First-principles data

r²SCAN+rVV10 with HSE06 band edges predicts that the 2D heterostructure BiOI/BiOBr has a CBM of the top layer relative to the bottom layer of 0.0845 eV.
r²SCAN+rVV10 with HSE06 band edges predicts that LaOCl on Mo0.25W0.75Se2 has a CBM of the top layer relative to the bottom layer of 1.41 eV.
r²SCAN+rVV10 with HSE06 band edges gives the 2D heterostructure MgCl2/WSi2N4 a CBM of the top layer relative to the bottom layer of 1.16 eV.
r²SCAN+rVV10 with HSE06 band edges gives the 2D heterostructure Mo0.75W0.25Te2/WSeS a CBM of the top layer relative to the bottom layer of 0.271 eV.
r²SCAN+rVV10 with HSE06 band edges predicts that the 2D heterostructure MoSe2/WSe2 has a CBM of the top layer relative to the bottom layer of -0.294 eV.
r²SCAN+rVV10 with HSE06 band edges predicts that WSSe on SnS2 has a CBM of the top layer relative to the bottom layer of 1.55 eV.
r²SCAN+rVV10 with HSE06 band edges gives InOBr on In2Se3-tet a CBM of the top layer relative to the bottom layer of -0.301 eV.
r²SCAN+rVV10 with HSE06 band edges gives the 2D heterostructure CH/SiH a CBM of the top layer relative to the bottom layer of 1.61 eV.
r²SCAN+rVV10 with HSE06 band edges predicts that the 2D heterostructure SrFI/MoTe2 has a CBM of the top layer relative to the bottom layer of 1.88 eV.
r²SCAN+rVV10 with HSE06 band edges predicts that the 2D heterostructure MoTeSe/HfSe2 has a CBM of the top layer relative to the bottom layer of 0.553 eV.
r²SCAN+rVV10 with HSE06 band edges predicts that AlOCl on CdPSe3 has a CBM of the top layer relative to the bottom layer of 2.46 eV.
r²SCAN+rVV10 with HSE06 band edges gives the 2D heterostructure SnS/MoSSe a CBM of the top layer relative to the bottom layer of 0.610 eV.